Crystal & Symmetry & Theory & Result & experiment \\
\hline
KLiCu2Si4O12 & C2/m, monoclinic & r2SCAN+U & cell volume per atom 11.8 Å3/atom & - \\
NaBa4Y3H6O6 & P21/c, monoclinic & r2SCAN meta-GGA & computed VBM–CBM gap 3.39 eV & - \\
Hf4Ti3In2PbB6N2 & P3m1 & r2SCAN meta-GGA & formation energy per atom -1.01 eV per atom & - \\
Ca3Cd2O5 & C2/m, monoclinic & r2SCAN+rVV10 & cell volume per atom 13.3 Å3/atom & - \\
Ni6PdSi & P4/mmm & r2SCAN meta-GGA & cell volume per atom 11.1 Å3/atom & - \\
(010)-oriented CuMg8Ni15O24 surface & Cm, monoclinic & r2SCAN+U & E_surf 1.06 J/m^2 & - \\
TaPd10Cu4 & Immm, orthorhombic & r2SCAN meta-GGA & total magnetic moment per atom 0.00 μB/atom & - \\
K24Mg3AlI32 & Fm-3m, cubic & r2SCAN+rVV10 & mass density 3.18 g/cm^3; formation energy ΔEcp relative to the most competing phases 43 meV per atom; E_coh per atom 2.83 eV per atom & - \\
ordered Hg0.75Zn0.25Se & I-42m, tetragonal & r2SCAN+rVV10 & formation energy per atom -0.37 eV per atom & - \\
(001)-oriented brannerite-type ZnV2O6 surface & - & r2SCAN+U+rVV10 & E_vac − E_VBM 7.00 eV & - \\
(010)-oriented MnAl7Nb7WO32 surface & Pm, monoclinic & r2SCAN meta-GGA & E_surf 1.06 J/m^2 & - \\
BiTaO4 & Pbcn, orthorhombic & r2SCAN meta-GGA & computed VBM–CBM gap 3.33 eV & BiTaO4 (phase not stated): band gap 2.6 eV \\